DFT results

crystal; symmetry; system; functional; computed band gap [eV]
BiSnAu; Cm; on the lattice of InSnBi; HSE06; 0.00
SnPSe; Pnna; -3% biaxial strain in the (001) plane; HSE06; 2.18